Calculated properties

compound & system & theory & remark & result \\
\hline
C–Bi pair (neutral atoms, isolated) & for the lowest-energy unrestricted determinant found & scalar-relativistic r²SCAN & - & net number of unpaired electrons at 1.8 Å 1 \\
[Ag(SO$_4$)(H$_2$O)$_3$]⁻(aq) & distorted tetrahedral, singlet, ligand bound by 1 sulfuryl O; ligand, in any protonation state: sulfate & ωB97M-V/SMD//B3LYP-D4 with no outer waters & a structure keeps a stray imaginary mode & E(HOMO) -9.315 eV; E(LUMO) (may correspond to a diffuse state) 0.418 eV; solvation free energy (continuum model) -411.5 kJ/mol; μ about the COM 22.04 D \\
dissociation of adsorbed IrF$_5$ into adsorbed IrF$_4$ and F on Ir(111) & - & r²SCAN+rVV10//rev-vdW-DF2 & this method puts whole depositions too far uphill & reaction energy with each species adsorbed separately -0.21 eV \\
Ta on free-standing 1L h-BN with an H-passivated single-ring hexavacancy, one H on each of its 6 edge atoms & - & HSE06+rVV10 on r²SCAN+rVV10 geometries & the same calculation in r2SCAN+rVV10 missed its lab check & saddle-point energy for passing through, measured from the free-atom limit -1.18 eV; transition-state energy of through-layer migration, adatom on the pristine layer as reference -0.50 eV \\